Computed values

r2SCAN+rVV10 run on parallel bilayer PbCl2 (CdI2 prototype) in the eclipsed AA stacking AbC AbC, sites labeled bottom to top, uppercase for anions and lowercase for cations (remark: not checked against measurements) finished: valence band maximum at the K point with respect to the top-surface vacuum level = -7.497 eV, fraction of the VBM state localized on layer 1 from the bottom = 50 %, fraction of the VBM state localized on layer 2 from the bottom = 50 %, zone-center conduction-band minimum (CBM) measured from the upper-surface vacuum level = -4.202 eV, layer 1 contribution to the CBM (layers counted from the bottom) = 50 %, layer 2 contribution to the CBM (layers counted from the bottom) = 50 %
PBE0-D3(BJ)//ωB97X-D3(BJ) run on the gas-phase ligand exchange ReF6 + AlH(CH3)2 → ReHF5 + Al(CH3)2F (remark: not checked against measurements; strong spin-orbit coupling is left out) finished: ΔH_r(T = 298 K) = -106.3 kJ mol⁻¹